Task: estimate the DFT-r2SCAN result for B₂AsBi in R3m (uniaxial strain ∥ [11-20]: +1%).
Answer: strain energy Es 1.095 meV/atom and uniaxial stress (+ tensile, − compressive) 2.032 GPa

Q: What does DFT (LDA) give for AgK₂Cl in Cmcm (strained +6.75% in shear between [001] and [100])?
A: The strain energy Es is 7.087 meV/atom and the shearing stress is 1.110 GPa.

Q: What does r2SCAN+D3(BJ)+SOC give for ullmannite-type BiIrS (uniaxial strain ∥ [001]: -2.4%)?
A: The strain energy Es is 9.046 meV/atom and the uniaxial stress (+ tensile, − compressive) is -6.271 GPa.

Q: What does SevenNet-l3i5 (machine-learned potential) give for Zr₅RuN₅ in C2/m (uniaxial strain ∥ [100]: -1.5%)?
A: The strain energy Es is 2.267 meV/atom and the uniaxial stress (+ tensile, − compressive) is -3.720 GPa.

Q: What does DFT-PBEsol give for Ga₂Ru in Fddd (biaxially strained by -0.5% in the (001) plane)?
A: The strain energy Es is 0.825 meV/atom and the average in-plane stress (tensile positive) is -1.613 GPa.

Task: estimate the PET-OMAD-S+D3(BJ) (machine-learned potential) result for CH₃N₃O₂S in P-1 (uniaxial strain ∥ [001]: +3%).
Answer: strain energy Es 0.176 meV/atom and uniaxial stress (+ tensile, − compressive) 0.191 GPa

Task: estimate the SevenNet-0 (machine-learned potential) result for Zr2NiS4 in Cm (-4.5% uniaxial strain along [010], other dimensions held).
Answer: strain energy Es 15.38 meV/atom and uniaxial stress (+ tensile, − compressive) -5.723 GPa

Task: estimate the r2SCAN+rVV10 result for CdZnSn₂Te₄ in P3m1 (biaxially strained by +2% in the (0001) plane).
Answer: strain energy Es 5.118 meV/atom and average in-plane stress (tensile positive) 1.205 GPa

Q: What does DFT-PBEsol give for AuCu5Sn6 in C2/m (+4.5% shear strain between [001] and [010]) (remark: doubtful)?
A: The strain energy Es is 2.674 meV/atom.

Q: What does r2SCAN+D4 give for Ga₃In₃NP₄As in P1 (biaxially strained by +1.5% in the (010) plane)?
A: The strain energy Es is 4.686 meV/atom and the average in-plane stress (tensile positive) is 2.334 GPa.

Task: estimate the DFT-r2SCAN result for PbGe₄SiN₈ in I-4 (uniaxial strain ∥ [001]: -0.8%).
Answer: strain energy Es 0.391 meV/atom and uniaxial stress (+ tensile, − compressive) -1.200 GPa

Task: estimate the PET-OMat-S (machine-learned potential) result for InCuPd₂ in P4/mmm (biaxially strained by +2% in the (110) plane).
Answer: strain energy Es 8.077 meV/atom and average in-plane stress (tensile positive) 4.049 GPa

Q: What does PET-OMat-S (machine-learned potential) give for Hg₂Ge₂PAs₃ in C2 (biaxially strained by -1% in the (001) plane)?
A: The strain energy Es is 1.601 meV/atom and the average in-plane stress (tensile positive) is -1.020 GPa.

Q: What does DFT-PBEsol give for InGaAl2P2SbAs in Cm (-2% biaxial strain in the (010) plane)?
A: The strain energy Es is 8.079 meV/atom and the average in-plane stress (tensile positive) is -2.684 GPa.

Q: What does DFT-r2SCAN give for Sn₃Si₂ in R3m (+1.6% strain along the [11-20] axis, no transverse cell relaxation)?
A: The strain energy Es is 2.163 meV/atom and the uniaxial stress (+ tensile, − compressive) is 1.606 GPa.

Q: What does HSE06+D3(BJ) give for Lu₂Br₅ in P2₁/m (uniaxial strain ∥ [010]: +3%)?
A: The strain energy Es is 4.616 meV/atom and the uniaxial stress (+ tensile, − compressive) is 1.760 GPa.

Q: What does PET-OMAD-S (machine-learned potential) give for VTi₄Ge₃ in I4/mcm (uniaxial strain ∥ [110]: -2.4%)?
A: The strain energy Es is 7.071 meV/atom and the uniaxial stress (+ tensile, − compressive) is -6.346 GPa.

Q: What does rSCAN give for elpasolite YNaCs₂Br₆ (biaxially strained by +1.6% in the (001) plane)?
A: The strain energy Es is 2.028 meV/atom and the average in-plane stress (tensile positive) is 0.588 GPa.

Task: estimate the PET-MAD-S 1.6 (machine-learned potential) result for AlSiO3 in P-31m (+0.5% biaxial strain in the (0001) plane).
Answer: strain energy Es 0.715 meV/atom and average in-plane stress (tensile positive) 2.123 GPa

Task: estimate the MACE-MPA-0 (machine-learned potential) result for Ag₃Cu₃Ti₂ in Pmm2 (+2.4% (001) biaxial strain, out-of-plane dimension fixed).
Answer: strain energy Es 13.12 meV/atom and average in-plane stress (tensile positive) 5.304 GPa

Q: What does PET-MAD-S 1.6 (machine-learned potential) give for CSi₄ in Imm2 (biaxially strained by +3% in the (001) plane)?
A: The strain energy Es is 16.94 meV/atom and the average in-plane stress (tensile positive) is 5.662 GPa.

Q: What does MACE-MPA-0 (machine-learned potential) give for full-Heusler SnCo₂Mn (biaxially strained by +1% in the (111) plane)?
A: The strain energy Es is 2.994 meV/atom and the average in-plane stress (tensile positive) is 3.510 GPa.

Q: What does PET-OMat-S (machine-learned potential) give for NbHf₃C₂Si₂ in P3m1 (uniaxial strain ∥ [1-100]: +3%)?
A: The strain energy Es is 8.659 meV/atom and the uniaxial stress (+ tensile, − compressive) is 5.966 GPa.

Task: estimate the CHGNet 0.3.0 (machine-learned potential) result for Pd₂NpSi₂ in I4/mmm (biaxially strained by +3.6% in the (110) plane) (remark: not the ground state).
Answer: strain energy Es 18.89 meV/atom and average in-plane stress (tensile positive) 5.383 GPa